DFT results

a-HfO2 with a surface OH coverage of 6.7 per nm², (dimethylamino)dimethyl(3,3,3-trifluoropropyl)silane adsorbed, 1.19 nm² cell, gas at 10 Pa
functional: transition-state theory on optB88-vdW//r2SCAN+rVV10
remark: not checked against measurements; one patch of a glass that a learned potential made
base-10 logarithm of the equilibrium fractional coverage of the intact adsorbate at 250 °C, without reactions: -3.4